Within r²SCAN+rVV10, atomic H adsorbed on amorphous HfO2 with 6.7 OH per nm² (coverage 0.84 per nm²) (remark: one small patch, and a learned potential made the glass) is found to have a shortest H_ads–O_surf bond distance of 0.96 Å.